{"formula": "interstitial Cu in amorphous Y₂O₃", "case": "q = 0, mean over supercells", "xc": "r2SCAN meta-GGA", "remark": "a learned potential made the glass; charge or spin leaves the guest in some cells", "Q_Bader(Cu) at the saddle point of the migration path [e]": 0.30}
{"formula": "gas-phase dissociation Cr(CO)5(SMe2)⁺ → Cr(CO)5 + Me2S⁺", "xc": "ωB97M-V//ωB97X-D3(BJ)", "remark": "not checked against measurements; far from the other functionals; the double hybrid and the other functionals disagree", "dissociation energy D_0 [eV]": 3.03}
{"formula": "gaseous FeCpH(CO)2", "case": "name: dicarbonyl(cyclopentadienyl)hydridoiron", "xc": "G0W0@ωB97X-D3(BJ)//ωB97X-D3(BJ)", "remark": "not checked against measurements", "binding energy of occupied level 1, counted from the highest, with levels of like energy grouped [eV]": 8.1, "binding energy of occupied level 2, counted from the highest, with levels of like energy grouped [eV]": 8.2, "binding energy of occupied level 3, counted from the highest, with levels of like energy grouped [eV]": 8.9, "binding energy of occupied level 4, counted from the highest, with levels of like energy grouped [eV]": 9.8, "binding energy of occupied level 5, counted from the highest, with levels of like energy grouped [eV]": 10.4, "binding energy of occupied level 6, counted from the highest, with levels of like energy grouped [eV]": 13.5}
{"formula": "gaseous hydridodimethylaluminium (AlHMe2)", "case": "C atom (bonded to 3 H and Al; one of 2 alike), one molecule in free space", "xc": "all-electron r2SCAN ΔSCF on r2SCAN+rVV10 geometries", "remark": "its lab check passed, but lacked some of these elements", "E_B(C 1s) − E_B(C 1s of C bonded to 4 H in gas-phase CH₄) [eV]": -1.19}